Relaxed structures from a DFT study of N2O adsorbed on Ir(111) precovered with 7.8 Cl per nm²

They can include metastable forms and reference structures, such as a clean host or a free molecule. Learned potentials proposed many of the starting structures, and made any amorphous part.

A slab (Cl8Ir96N2O), relaxed in rev-vdW-DF2 with the first 64 atoms held:
107
Lattice="10.9144 0 0 -5.4572 9.4522 0 0 0 30" pbc="T T F"
Ir 1.364 0.788 6
Ir 4.093 0.788 6
Ir 6.822 0.788 6
Ir 9.55 0.788 6
Ir 0 3.151 6
Ir 2.729 3.151 6
Ir 5.457 3.151 6
Ir 8.186 3.151 6
Ir -1.364 5.514 6
Ir 1.364 5.514 6
Ir 4.093 5.514 6
Ir 6.822 5.514 6
Ir -2.729 7.877 6
Ir 0 7.877 6
Ir 2.729 7.877 6
Ir 5.457 7.877 6
Ir 0 0 8.228
Ir 2.729 0 8.228
Ir 5.457 0 8.228
Ir 8.186 0 8.228
Ir -1.364 2.363 8.228
Ir 1.364 2.363 8.228
Ir 4.093 2.363 8.228
Ir 6.822 2.363 8.228
Ir -2.729 4.726 8.228
Ir 0 4.726 8.228
Ir 2.729 4.726 8.228
Ir 5.457 4.726 8.228
Ir -4.093 7.089 8.228
Ir -1.364 7.089 8.228
Ir 1.364 7.089 8.228
Ir 4.093 7.089 8.228
Ir 0 1.575 10.456
Ir 2.729 1.575 10.456
Ir 5.457 1.575 10.456
Ir 8.186 1.575 10.456
Ir -1.364 3.938 10.456
Ir 1.364 3.938 10.456
Ir 4.093 3.938 10.456
Ir 6.822 3.938 10.456
Ir -2.729 6.301 10.456
Ir 0 6.301 10.456
Ir 2.729 6.301 10.456
Ir 5.457 6.301 10.456
Ir -4.093 8.665 10.456
Ir -1.364 8.665 10.456
Ir 1.364 8.665 10.456
Ir 4.093 8.665 10.456
Ir 1.364 0.788 12.684
Ir 4.093 0.788 12.684
Ir 6.822 0.788 12.684
Ir 9.55 0.788 12.684
Ir 0 3.151 12.684
Ir 2.729 3.151 12.684
Ir 5.457 3.151 12.684
Ir 8.186 3.151 12.684
Ir -1.364 5.514 12.684
Ir 1.364 5.514 12.684
Ir 4.093 5.514 12.684
Ir 6.822 5.514 12.684
Ir -2.729 7.877 12.684
Ir 0 7.877 12.684
Ir 2.729 7.877 12.684
Ir 5.457 7.877 12.684
Ir -1.357 2.376 14.909
Ir 4.1 2.376 14.908
Ir 0.013 4.715 14.899
Ir 2.723 4.715 14.898
Ir 5.47 4.716 14.898
Ir 8.18 4.714 14.899
Ir -1.357 7.102 14.908
Ir 4.1 7.102 14.908
Ir -5.444 9.442 14.898
Ir -2.735 9.44 14.899
Ir 0.012 9.442 14.899
Ir 2.722 9.44 14.898
Ir 1.369 2.343 14.954
Ir 6.826 2.344 14.953
Ir 1.369 7.07 14.953
Ir 6.827 7.07 14.954
Ir 0.027 1.572 17.079
Ir 2.72 1.572 17.076
Ir 5.483 1.572 17.079
Ir 8.176 1.572 17.075
Ir -1.355 3.91 17.065
Ir 1.377 3.911 17.144
Ir 4.102 3.912 17.062
Ir 6.833 3.911 17.145
Ir -2.737 6.297 17.077
Ir 0.026 6.297 17.079
Ir 2.721 6.298 17.075
Ir 5.484 6.298 17.079
Ir -4.081 8.637 17.146
Ir -1.356 8.637 17.064
Ir 1.375 8.636 17.146
Ir 4.102 8.637 17.061
Cl 4.099 0.816 18.98
Cl 9.552 0.803 18.977
Cl -1.356 5.533 18.98
Cl 4.104 5.547 18.979
Cl 1.399 3.703 19.461
Cl 6.825 3.683 19.456
Cl -4.087 8.419 19.46
Cl 1.371 8.412 19.461
O -1.303 2.941 21.616
N -0.386 2.243 21.916
N 0.488 1.573 22.192

A slab (Cl8Ir96N2O), relaxed in rev-vdW-DF2 with the first 64 atoms held:
107
Lattice="10.9144 0 0 -5.4572 9.4522 0 0 0 30" pbc="T T F"
Ir 1.364 0.788 6
Ir 4.093 0.788 6
Ir 6.822 0.788 6
Ir 9.55 0.788 6
Ir 0 3.151 6
Ir 2.729 3.151 6
Ir 5.457 3.151 6
Ir 8.186 3.151 6
Ir -1.364 5.514 6
Ir 1.364 5.514 6
Ir 4.093 5.514 6
Ir 6.822 5.514 6
Ir -2.729 7.877 6
Ir 0 7.877 6
Ir 2.729 7.877 6
Ir 5.457 7.877 6
Ir 0 0 8.228
Ir 2.729 0 8.228
Ir 5.457 0 8.228
Ir 8.186 0 8.228
Ir -1.364 2.363 8.228
Ir 1.364 2.363 8.228
Ir 4.093 2.363 8.228
Ir 6.822 2.363 8.228
Ir -2.729 4.726 8.228
Ir 0 4.726 8.228
Ir 2.729 4.726 8.228
Ir 5.457 4.726 8.228
Ir -4.093 7.089 8.228
Ir -1.364 7.089 8.228
Ir 1.364 7.089 8.228
Ir 4.093 7.089 8.228
Ir 0 1.575 10.456
Ir 2.729 1.575 10.456
Ir 5.457 1.575 10.456
Ir 8.186 1.575 10.456
Ir -1.364 3.938 10.456
Ir 1.364 3.938 10.456
Ir 4.093 3.938 10.456
Ir 6.822 3.938 10.456
Ir -2.729 6.301 10.456
Ir 0 6.301 10.456
Ir 2.729 6.301 10.456
Ir 5.457 6.301 10.456
Ir -4.093 8.665 10.456
Ir -1.364 8.665 10.456
Ir 1.364 8.665 10.456
Ir 4.093 8.665 10.456
Ir 1.364 0.788 12.684
Ir 4.093 0.788 12.684
Ir 6.822 0.788 12.684
Ir 9.55 0.788 12.684
Ir 0 3.151 12.684
Ir 2.729 3.151 12.684
Ir 5.457 3.151 12.684
Ir 8.186 3.151 12.684
Ir -1.364 5.514 12.684
Ir 1.364 5.514 12.684
Ir 4.093 5.514 12.684
Ir 6.822 5.514 12.684
Ir -2.729 7.877 12.684
Ir 0 7.877 12.684
Ir 2.729 7.877 12.684
Ir 5.457 7.877 12.684
Ir 2.736 0.013 14.908
Ir 8.193 0.013 14.908
Ir -1.352 2.352 14.899
Ir 1.358 2.351 14.899
Ir 4.105 2.353 14.898
Ir 6.816 2.351 14.899
Ir -2.721 4.739 14.908
Ir 2.736 4.739 14.908
Ir -1.352 7.079 14.899
Ir 1.358 7.077 14.899
Ir 4.106 7.079 14.898
Ir 6.815 7.077 14.899
Ir 0.004 4.706 14.953
Ir 5.462 4.707 14.953
Ir 0.004 9.433 14.954
Ir 5.462 9.433 14.953
Ir 0.012 1.547 17.146
Ir 2.738 1.548 17.063
Ir 5.469 1.548 17.145
Ir 8.195 1.548 17.063
Ir -1.338 3.934 17.078
Ir 1.356 3.934 17.075
Ir 4.119 3.935 17.078
Ir 6.813 3.935 17.075
Ir -2.72 6.274 17.063
Ir 0.011 6.273 17.145
Ir 2.737 6.274 17.063
Ir 5.469 6.273 17.146
Ir -4.101 8.66 17.076
Ir -1.337 8.661 17.081
Ir 1.355 8.661 17.078
Ir 4.119 8.66 17.079
Cl 2.733 3.179 18.979
Cl 8.195 3.179 18.979
Cl -2.724 7.9 18.976
Cl 2.738 7.9 18.977
Cl 0.007 1.32 19.459
Cl 5.464 1.356 19.463
Cl 0.006 6.028 19.46
Cl 5.465 6.047 19.459
N 1.122 8.449 21.95
O -1.202 8.461 21.897
N -0.013 8.454 21.925

A slab (Cl8Ir96N2O), relaxed in rev-vdW-DF2 with the first 64 atoms held:
107
Lattice="10.9144 0 0 -5.4572 9.4522 0 0 0 30" pbc="T T F"
Ir 1.364 0.788 6
Ir 4.093 0.788 6
Ir 6.822 0.788 6
Ir 9.55 0.788 6
Ir 0 3.151 6
Ir 2.729 3.151 6
Ir 5.457 3.151 6
Ir 8.186 3.151 6
Ir -1.364 5.514 6
Ir 1.364 5.514 6
Ir 4.093 5.514 6
Ir 6.822 5.514 6
Ir -2.729 7.877 6
Ir 0 7.877 6
Ir 2.729 7.877 6
Ir 5.457 7.877 6
Ir 0 0 8.228
Ir 2.729 0 8.228
Ir 5.457 0 8.228
Ir 8.186 0 8.228
Ir -1.364 2.363 8.228
Ir 1.364 2.363 8.228
Ir 4.093 2.363 8.228
Ir 6.822 2.363 8.228
Ir -2.729 4.726 8.228
Ir 0 4.726 8.228
Ir 2.729 4.726 8.228
Ir 5.457 4.726 8.228
Ir -4.093 7.089 8.228
Ir -1.364 7.089 8.228
Ir 1.364 7.089 8.228
Ir 4.093 7.089 8.228
Ir 0 1.575 10.456
Ir 2.729 1.575 10.456
Ir 5.457 1.575 10.456
Ir 8.186 1.575 10.456
Ir -1.364 3.938 10.456
Ir 1.364 3.938 10.456
Ir 4.093 3.938 10.456
Ir 6.822 3.938 10.456
Ir -2.729 6.301 10.456
Ir 0 6.301 10.456
Ir 2.729 6.301 10.456
Ir 5.457 6.301 10.456
Ir -4.093 8.665 10.456
Ir -1.364 8.665 10.456
Ir 1.364 8.665 10.456
Ir 4.093 8.665 10.456
Ir 1.364 0.788 12.684
Ir 4.093 0.788 12.684
Ir 6.822 0.788 12.684
Ir 9.55 0.788 12.684
Ir 0 3.151 12.684
Ir 2.729 3.151 12.684
Ir 5.457 3.151 12.684
Ir 8.186 3.151 12.684
Ir -1.364 5.514 12.684
Ir 1.364 5.514 12.684
Ir 4.093 5.514 12.684
Ir 6.822 5.514 12.684
Ir -2.729 7.877 12.684
Ir 0 7.877 12.684
Ir 2.729 7.877 12.684
Ir 5.457 7.877 12.684
Ir 2.737 0.014 14.893
Ir -1.355 2.373 14.9
Ir 1.353 2.365 14.95
Ir 4.087 2.364 14.913
Ir 6.829 2.359 14.87
Ir -0.011 4.725 14.943
Ir 2.723 4.729 14.864
Ir 5.453 4.731 14.913
Ir -1.357 7.085 14.887
Ir 1.36 7.099 14.943
Ir 4.086 7.098 14.95
Ir 6.814 7.074 14.893
Ir -5.44 9.442 14.897
Ir 2.725 9.44 14.9
Ir 5.449 0 14.958
Ir -2.733 4.733 14.958
Ir 8.179 1.579 17.012
Ir 4.063 3.956 17.027
Ir -4.091 8.664 17.027
Ir 0.009 1.561 17.085
Ir 5.473 1.578 17.086
Ir 1.363 3.933 17.081
Ir 6.827 3.923 17.086
Ir -2.74 6.275 17.07
Ir -0.003 6.303 17.145
Ir 2.733 6.306 17.081
Ir -1.347 8.688 17.07
Ir 4.11 8.664 17.085
Ir 2.732 1.58 17.159
Ir -1.377 3.915 17.161
Ir 5.455 6.296 17.159
Ir 1.378 8.687 17.161
Cl 2.612 4.793 19.039
Cl -2.701 7.861 18.966
Cl 10.118 0.46 19.095
Cl 5.997 2.839 19.096
N -0.043 6.326 19.142
Cl 2.708 1.576 19.477
Cl -1.523 3.74 19.475
Cl 5.446 6.318 19.477
Cl 1.457 8.901 19.475
N -0.026 6.316 20.274
O -0.008 6.306 21.457

A slab (Cl8Ir96N2O), relaxed in rev-vdW-DF2 with the first 64 atoms held:
107
Lattice="10.9144 0 0 -5.4572 9.4522 0 0 0 30" pbc="T T F"
Ir 1.364 0.788 6
Ir 4.093 0.788 6
Ir 6.822 0.788 6
Ir 9.55 0.788 6
Ir 0 3.151 6
Ir 2.729 3.151 6
Ir 5.457 3.151 6
Ir 8.186 3.151 6
Ir -1.364 5.514 6
Ir 1.364 5.514 6
Ir 4.093 5.514 6
Ir 6.822 5.514 6
Ir -2.729 7.877 6
Ir 0 7.877 6
Ir 2.729 7.877 6
Ir 5.457 7.877 6
Ir 0 0 8.228
Ir 2.729 0 8.228
Ir 5.457 0 8.228
Ir 8.186 0 8.228
Ir -1.364 2.363 8.228
Ir 1.364 2.363 8.228
Ir 4.093 2.363 8.228
Ir 6.822 2.363 8.228
Ir -2.729 4.726 8.228
Ir 0 4.726 8.228
Ir 2.729 4.726 8.228
Ir 5.457 4.726 8.228
Ir -4.093 7.089 8.228
Ir -1.364 7.089 8.228
Ir 1.364 7.089 8.228
Ir 4.093 7.089 8.228
Ir 0 1.575 10.456
Ir 2.729 1.575 10.456
Ir 5.457 1.575 10.456
Ir 8.186 1.575 10.456
Ir -1.364 3.938 10.456
Ir 1.364 3.938 10.456
Ir 4.093 3.938 10.456
Ir 6.822 3.938 10.456
Ir -2.729 6.301 10.456
Ir 0 6.301 10.456
Ir 2.729 6.301 10.456
Ir 5.457 6.301 10.456
Ir -4.093 8.665 10.456
Ir -1.364 8.665 10.456
Ir 1.364 8.665 10.456
Ir 4.093 8.665 10.456
Ir 1.364 0.788 12.684
Ir 4.093 0.788 12.684
Ir 6.822 0.788 12.684
Ir 9.55 0.788 12.684
Ir 0 3.151 12.684
Ir 2.729 3.151 12.684
Ir 5.457 3.151 12.684
Ir 8.186 3.151 12.684
Ir -1.364 5.514 12.684
Ir 1.364 5.514 12.684
Ir 4.093 5.514 12.684
Ir 6.822 5.514 12.684
Ir -2.729 7.877 12.684
Ir 0 7.877 12.684
Ir 2.729 7.877 12.684
Ir 5.457 7.877 12.684
Ir 2.736 0.013 14.908
Ir 8.193 0.013 14.908
Ir -1.352 2.353 14.899
Ir 1.358 2.352 14.899
Ir 4.106 2.353 14.899
Ir 6.815 2.351 14.899
Ir -2.722 4.739 14.908
Ir 2.736 4.739 14.907
Ir -1.352 7.078 14.898
Ir 1.358 7.078 14.899
Ir 4.106 7.079 14.899
Ir 6.815 7.077 14.898
Ir 0.004 4.707 14.953
Ir 5.462 4.707 14.953
Ir 0.004 9.433 14.954
Ir 5.462 9.433 14.954
Ir 0.013 1.547 17.147
Ir 2.738 1.548 17.063
Ir 5.468 1.548 17.147
Ir 8.195 1.548 17.064
Ir -1.338 3.934 17.079
Ir 1.355 3.935 17.075
Ir 4.12 3.935 17.078
Ir 6.813 3.934 17.075
Ir -2.72 6.274 17.063
Ir 0.012 6.274 17.146
Ir 2.737 6.275 17.062
Ir 5.468 6.274 17.146
Ir -4.102 8.661 17.076
Ir -1.337 8.661 17.079
Ir 1.356 8.661 17.076
Ir 4.119 8.662 17.079
Cl 2.736 3.193 18.975
Cl 8.193 3.179 18.98
Cl -2.721 7.883 18.969
Cl 2.736 7.906 18.98
Cl 0.012 1.329 19.466
Cl 5.459 1.329 19.466
Cl 0.01 6.048 19.459
Cl 5.463 6.049 19.459
N 2.739 0.039 21.829
N 2.722 1.166 21.97
O 2.705 2.346 22.115

A slab (Cl8Ir96N2O), relaxed in rev-vdW-DF2 with the first 64 atoms held:
107
Lattice="10.9144 0 0 -5.4572 9.4522 0 0 0 30" pbc="T T F"
Ir 1.364 0.788 6
Ir 4.093 0.788 6
Ir 6.822 0.788 6
Ir 9.55 0.788 6
Ir 0 3.151 6
Ir 2.729 3.151 6
Ir 5.457 3.151 6
Ir 8.186 3.151 6
Ir -1.364 5.514 6
Ir 1.364 5.514 6
Ir 4.093 5.514 6
Ir 6.822 5.514 6
Ir -2.729 7.877 6
Ir 0 7.877 6
Ir 2.729 7.877 6
Ir 5.457 7.877 6
Ir 0 0 8.228
Ir 2.729 0 8.228
Ir 5.457 0 8.228
Ir 8.186 0 8.228
Ir -1.364 2.363 8.228
Ir 1.364 2.363 8.228
Ir 4.093 2.363 8.228
Ir 6.822 2.363 8.228
Ir -2.729 4.726 8.228
Ir 0 4.726 8.228
Ir 2.729 4.726 8.228
Ir 5.457 4.726 8.228
Ir -4.093 7.089 8.228
Ir -1.364 7.089 8.228
Ir 1.364 7.089 8.228
Ir 4.093 7.089 8.228
Ir 0 1.575 10.456
Ir 2.729 1.575 10.456
Ir 5.457 1.575 10.456
Ir 8.186 1.575 10.456
Ir -1.364 3.938 10.456
Ir 1.364 3.938 10.456
Ir 4.093 3.938 10.456
Ir 6.822 3.938 10.456
Ir -2.729 6.301 10.456
Ir 0 6.301 10.456
Ir 2.729 6.301 10.456
Ir 5.457 6.301 10.456
Ir -4.093 8.665 10.456
Ir -1.364 8.665 10.456
Ir 1.364 8.665 10.456
Ir 4.093 8.665 10.456
Ir 1.364 0.788 12.684
Ir 4.093 0.788 12.684
Ir 6.822 0.788 12.684
Ir 9.55 0.788 12.684
Ir 0 3.151 12.684
Ir 2.729 3.151 12.684
Ir 5.457 3.151 12.684
Ir 8.186 3.151 12.684
Ir -1.364 5.514 12.684
Ir 1.364 5.514 12.684
Ir 4.093 5.514 12.684
Ir 6.822 5.514 12.684
Ir -2.729 7.877 12.684
Ir 0 7.877 12.684
Ir 2.729 7.877 12.684
Ir 5.457 7.877 12.684
Ir 8.191 0.017 14.901
Ir 1.367 2.349 14.919
Ir -1.346 2.357 14.888
Ir 4.099 2.351 14.919
Ir 6.81 2.358 14.89
Ir -2.72 4.735 14.902
Ir 2.731 4.725 14.87
Ir -1.357 7.076 14.943
Ir 1.365 7.086 14.888
Ir 4.115 7.084 14.897
Ir -2.725 9.438 14.86
Ir 0.01 9.435 14.944
Ir 5.453 9.433 14.948
Ir 0.001 4.713 14.955
Ir 5.462 4.71 14.953
Ir 6.824 7.069 14.954
Ir 2.734 1.528 17.039
Ir 8.191 1.567 17.037
Ir 2.744 6.282 17.007
Ir 0.012 1.561 17.142
Ir -1.33 3.932 17.069
Ir 1.386 3.932 17.091
Ir 4.087 3.937 17.09
Ir 6.801 3.936 17.068
Ir 5.444 6.29 17.142
Ir -4.092 8.65 17.081
Ir -1.351 8.652 17.074
Ir 1.38 8.671 17.079
Ir 4.088 8.671 17.089
Ir 5.46 1.564 17.154
Ir -2.717 6.288 17.166
Ir 0.041 6.285 17.176
Cl 8.182 3.137 18.94
Cl -2.729 9.408 18.992
Cl 2.696 3.851 19.132
Cl 2.692 8.505 19.12
N 0.259 6.285 19.166
Cl 5.144 6.235 19.431
Cl -0.016 1.536 19.467
Cl 5.469 1.541 19.475
Cl -2.656 6.267 19.484
N 0.507 6.22 20.272
O 0.719 6.164 21.437

A slab (Cl8Ir96N2O), relaxed in rev-vdW-DF2 with the first 64 atoms held:
107
Lattice="10.9144 0 0 -5.4572 9.4522 0 0 0 30" pbc="T T F"
Ir 1.364 0.788 6
Ir 4.093 0.788 6
Ir 6.822 0.788 6
Ir 9.55 0.788 6
Ir 0 3.151 6
Ir 2.729 3.151 6
Ir 5.457 3.151 6
Ir 8.186 3.151 6
Ir -1.364 5.514 6
Ir 1.364 5.514 6
Ir 4.093 5.514 6
Ir 6.822 5.514 6
Ir -2.729 7.877 6
Ir 0 7.877 6
Ir 2.729 7.877 6
Ir 5.457 7.877 6
Ir 0 0 8.228
Ir 2.729 0 8.228
Ir 5.457 0 8.228
Ir 8.186 0 8.228
Ir -1.364 2.363 8.228
Ir 1.364 2.363 8.228
Ir 4.093 2.363 8.228
Ir 6.822 2.363 8.228
Ir -2.729 4.726 8.228
Ir 0 4.726 8.228
Ir 2.729 4.726 8.228
Ir 5.457 4.726 8.228
Ir -4.093 7.089 8.228
Ir -1.364 7.089 8.228
Ir 1.364 7.089 8.228
Ir 4.093 7.089 8.228
Ir 0 1.575 10.456
Ir 2.729 1.575 10.456
Ir 5.457 1.575 10.456
Ir 8.186 1.575 10.456
Ir -1.364 3.938 10.456
Ir 1.364 3.938 10.456
Ir 4.093 3.938 10.456
Ir 6.822 3.938 10.456
Ir -2.729 6.301 10.456
Ir 0 6.301 10.456
Ir 2.729 6.301 10.456
Ir 5.457 6.301 10.456
Ir -4.093 8.664 10.456
Ir -1.364 8.664 10.456
Ir 1.364 8.664 10.456
Ir 4.093 8.664 10.456
Ir 1.364 0.788 12.684
Ir 4.093 0.788 12.684
Ir 6.822 0.788 12.684
Ir 9.55 0.788 12.684
Ir 0 3.151 12.684
Ir 2.729 3.151 12.684
Ir 5.457 3.151 12.684
Ir 8.186 3.151 12.684
Ir -1.364 5.514 12.684
Ir 1.364 5.514 12.684
Ir 4.093 5.514 12.684
Ir 6.822 5.514 12.684
Ir -2.729 7.877 12.684
Ir 0 7.877 12.684
Ir 2.729 7.877 12.684
Ir 5.457 7.877 12.684
Ir 2.736 0.013 14.908
Ir 8.193 0.013 14.908
Ir -1.351 2.353 14.899
Ir 1.358 2.352 14.899
Ir 4.106 2.353 14.899
Ir 6.815 2.351 14.899
Ir -2.721 4.739 14.909
Ir 2.736 4.739 14.909
Ir -1.352 7.079 14.899
Ir 1.358 7.077 14.899
Ir 4.106 7.078 14.899
Ir 6.815 7.077 14.899
Ir 0.005 4.707 14.955
Ir 5.462 4.707 14.953
Ir 0.005 9.433 14.953
Ir 5.462 9.432 14.953
Ir 0.012 1.547 17.145
Ir 2.738 1.548 17.063
Ir 5.469 1.547 17.146
Ir 8.195 1.548 17.063
Ir -1.337 3.935 17.081
Ir 1.356 3.935 17.078
Ir 4.12 3.934 17.079
Ir 6.813 3.934 17.076
Ir -2.72 6.274 17.064
Ir 0.011 6.275 17.145
Ir 2.738 6.274 17.064
Ir 5.469 6.273 17.146
Ir -4.101 8.66 17.075
Ir -1.338 8.661 17.079
Ir 1.356 8.661 17.075
Ir 4.12 8.661 17.079
Cl 2.739 3.174 18.977
Cl 8.191 3.175 18.977
Cl -2.724 7.905 18.98
Cl 2.738 7.905 18.98
Cl 0.007 1.302 19.46
Cl 5.465 1.321 19.459
Cl 5.465 6.046 19.459
Cl 0.007 6.083 19.463
N 0.012 3.739 21.926
N 1.147 3.728 21.95
O -1.177 3.752 21.899

A slab (Cl8Ir96N2O), relaxed in rev-vdW-DF2 with the first 64 atoms held:
107
Lattice="10.9144 0 0 -5.4572 9.4522 0 0 0 30" pbc="T T F"
Ir 1.364 0.788 6
Ir 4.093 0.788 6
Ir 6.822 0.788 6
Ir 9.55 0.788 6
Ir 0 3.151 6
Ir 2.729 3.151 6
Ir 5.457 3.151 6
Ir 8.186 3.151 6
Ir -1.364 5.514 6
Ir 1.364 5.514 6
Ir 4.093 5.514 6
Ir 6.822 5.514 6
Ir -2.729 7.877 6
Ir 0 7.877 6
Ir 2.729 7.877 6
Ir 5.457 7.877 6
Ir 0 0 8.228
Ir 2.729 0 8.228
Ir 5.457 0 8.228
Ir 8.186 0 8.228
Ir -1.364 2.363 8.228
Ir 1.364 2.363 8.228
Ir 4.093 2.363 8.228
Ir 6.822 2.363 8.228
Ir -2.729 4.726 8.228
Ir 0 4.726 8.228
Ir 2.729 4.726 8.228
Ir 5.457 4.726 8.228
Ir -4.093 7.089 8.228
Ir -1.364 7.089 8.228
Ir 1.364 7.089 8.228
Ir 4.093 7.089 8.228
Ir 0 1.575 10.456
Ir 2.729 1.575 10.456
Ir 5.457 1.575 10.456
Ir 8.186 1.575 10.456
Ir -1.364 3.938 10.456
Ir 1.364 3.938 10.456
Ir 4.093 3.938 10.456
Ir 6.822 3.938 10.456
Ir -2.729 6.301 10.456
Ir 0 6.301 10.456
Ir 2.729 6.301 10.456
Ir 5.457 6.301 10.456
Ir -4.093 8.665 10.456
Ir -1.364 8.665 10.456
Ir 1.364 8.665 10.456
Ir 4.093 8.665 10.456
Ir 1.364 0.788 12.684
Ir 4.093 0.788 12.684
Ir 6.822 0.788 12.684
Ir 9.55 0.788 12.684
Ir 0 3.151 12.684
Ir 2.729 3.151 12.684
Ir 5.457 3.151 12.684
Ir 8.186 3.151 12.684
Ir -1.364 5.514 12.684
Ir 1.364 5.514 12.684
Ir 4.093 5.514 12.684
Ir 6.822 5.514 12.684
Ir -2.729 7.877 12.684
Ir 0 7.877 12.684
Ir 2.729 7.877 12.684
Ir 5.457 7.877 12.684
Ir -1.359 2.361 14.877
Ir 4.098 2.381 14.904
Ir 0.009 4.716 14.93
Ir 2.72 4.72 14.892
Ir 5.473 4.721 14.893
Ir 8.183 4.714 14.929
Ir -1.358 7.096 14.9
Ir 4.1 7.099 14.909
Ir -5.443 9.438 14.891
Ir -2.735 9.442 14.895
Ir 0.014 9.443 14.896
Ir 2.722 9.436 14.893
Ir 1.365 2.347 14.953
Ir 6.828 2.345 14.95
Ir 1.369 7.07 14.952
Ir 6.825 7.071 14.956
Ir -1.358 8.653 17.034
Ir 0.028 1.572 17.072
Ir 2.721 1.576 17.07
Ir 5.482 1.576 17.074
Ir 8.173 1.57 17.071
Ir -1.354 3.896 17.08
Ir 4.101 3.919 17.052
Ir -2.709 6.287 17.104
Ir -0.001 6.288 17.104
Ir 2.715 6.302 17.072
Ir 5.488 6.301 17.077
Ir -4.079 8.64 17.147
Ir 1.372 8.638 17.148
Ir 4.102 8.634 17.054
Ir 1.368 3.915 17.157
Ir 6.84 3.914 17.153
Cl 9.554 0.745 18.944
Cl 4.101 0.882 18.984
Cl 4.1 5.626 18.972
Cl -1.357 6.513 19.12
Cl 1.591 3.711 19.462
Cl 6.62 3.711 19.456
Cl -4.108 8.511 19.467
Cl 1.399 8.504 19.468
N -1.387 3.527 19.764
N -1.242 3.941 20.811
O -1.086 4.38 21.9
